ScPt₂Si₂ [P4/nmm], Ni_Si defect (4-fold site), 1/16 substitution
functional: SevenNet-l3i5 (machine-learned potential)
substitution energy: 0.32 eV

B-tantalum pentoxide [C2/c], Cu_Ta defect, 1/12 substitution
functional: r²SCAN
substitution energy: 13.18 eV

Fr₂ScTlBr₆ [Fm-3m], Cl_Br defect, 1/24 substitution
functional: PET-MAD-S 1.6 (machine-learned potential)
substitution energy: -0.41 eV

Ba2TiSnO6 [Amm2], La substituting for Ba, 1 in 6
functional: r2SCAN+rVV10
substitution energy: -0.46 eV

CuAu-type copper indium sulfide, Br_S defect, 1/16 substitution
functional: HSE06
substitution energy: 1.45 eV

Pd₈AuSn₆ [R-3], Zn_Pd defect (12-fold site), 1/16 substitution
functional: HSE06
substitution energy: -0.14 eV

YIrSi₃ [I4mm], As_Si defect (5-fold site), 1/15 substitution
functional: LDA
remark: doubtful: it includes the strain energy of another functional's geometry
substitution energy: 0.28 eV

Cs2Hg3Sn2S8 [P-1], Al substituting for Hg (3-fold site), 1 in 6
functional: PBEsol
substitution energy: -1.50 eV

CuAu-type NbIr, Zr_Nb defect, 1/16 substitution
functional: PET-OMat-S (machine-learned potential)
substitution energy: -0.42 eV

ordered Ge₀.₂₅Si₀.₇₅ [P3m1], Al_Si defect (site 3 of 6), 1/24 substitution
functional: PBEsol
substitution energy: 0.77 eV

L11 PdAg, Cu_Pd defect, 1/16 substitution
functional: HSE06
substitution energy: 0.05 eV

Pt₃Au₂ [P-3m1], Ag_Au defect, 1/14 substitution
functional: MACE-MPA-0 (machine-learned potential)
substitution energy: -0.25 eV

2H delafossite silver aluminate, vanadium incorporated on the Ag sublattice, 1/8 substitution
functional: MS0
remark: doubtful: it includes the strain energy of another functional's geometry
substitution energy: 0.10 eV

Mg₂Zn₅Te₇ [Imm2], Al_Zn defect (site 2 of 3), 1/10 substitution
functional: HSE06
remark: doubtful: it includes the strain energy of another functional's geometry
substitution energy: 1.61 eV

HfTiSe₂Te₂ [P3m1], Sb_Te defect (site 1 of 4), 1/12 substitution
functional: SCAN+rVV10
remark: doubtful: it includes the strain energy of another functional's geometry
substitution energy: 1.30 eV

Ti3SiO [Cmcm], N substituting for O, 1 in 6
functional: r²SCAN
substitution energy: 1.51 eV